epitaxial Pd strained to the in-plane lattice of Rh(111), 1 monolayer | r2SCAN+rVV10 (remark: the slab's magnetism may be an artefact) | WF: 5.13 eV | d_min between first-ML atoms and substrate Rh: 2.74 Å | QTAIM (Bader) charge per atom of the first layer: -0.07 e | absolute Hirshfeld spin moment per atom of the top layer: 0.03 μ_B | E_d − E_F of the surface layer: -2.26 eV
loss of one H atom from adsorbed Ir(CH2CHCH2) to the Ir(211) surface, leaving Ir(CH2CCH2)* and H* | harmonic transition-state theory on rev-vdW-DF2 (remark: this method missed its lab check on barriers) | base-10 logarithm of the forward reaction rate constant in s⁻¹ at 200 °C: 7.0 | base-10 logarithm of the forward reaction rate constant in s⁻¹ at 300 °C: 8.0 | base-10 logarithm of the forward reaction rate constant in s⁻¹ at 400 °C: 8.8 | common logarithm of the rate constant of the back reaction in s⁻¹ per site, at 300 °C and unit coverages: 5.2
low-density a-InGaZnO4 model with ρ = 5.24 g·cm⁻³, Ga atom (bonded to 4 O; to 5 O without the defect; 2.27 Å from the defect) at an O vacancy holding one H (charge -1; as H on metal; the missing O was bonded to 1 In, 2 Ga and 1 Zn; nearest metals Zn at 1.6 Å, In at 2.0 Å, Ga at 2.3 Å, In at 3.2 Å and Ga at 3.4 Å) | r2SCAN meta-GGA (remark: such values missed their lab check; a learned potential made the glass; it may ionize in a larger cell; metals trap two of the electrons, and in HSE06 such forms are almost never as stable as charge +1; the sign means little, as η is near 1) | ⁷¹Ga quadrupole coupling C_Q (eQV_zz/h): 11.9 MHz | EFG tensor asymmetry: 1
SiF2 on Si-terminated RhSi(011) in the MnP structure, indexed with b < a < c | r2SCAN+rVV10//rev-vdW-DF2 (remark: the same calculation in rev-vdW-DF2 missed its lab check) | energy of adsorption (negative = exothermic): -2.94 eV | formation energy relative to HF(g), SiH4(g) and H2(g): -3.79 eV